DFT results

HgBe2Te3 (space group No. 31) / r2SCAN+rVV10 / volume: 26.0 Å³ per atom
BaIn2Te4 (space group No. 66), carriers: holes / HSE06 with spin-orbit coupling where it matters, at 300 K / density-of-states mass of the holes in HSE06: 0.52 mₑ
Mg2RhTe3 (space group P63/mmc), neutral Mg vacancy, Mg-rich / r²SCAN / formation energy: 0.57 eV
Ti2Ru2PtTe (space group No. 139) / r²SCAN / bulk modulus: 47 GPa